{"formula": "GaTeCl", "sg": "#58", "case": "Ga on the Te site", "xc": "r²SCAN+rVV10 with HSE06 band edges", "remark": "further charges may be stable; From another starting structure this defect rearranged the whole cell, so a lower form exists, its energies are upper limits, and its levels may be wrong", "triple donor level (+3/+2) above Ev [eV]": 0.55, "triple donor level (+3/+2) below Ec [eV]": 2.48, "double donor level (+2/+1) above Ev [eV]": 0.83, "double donor level (+2/+1) below Ec [eV]": 2.20, "transition level (+1/−1) above Ev [eV]": 1.18, "transition level (+1/−1) below Ec [eV]": 1.85}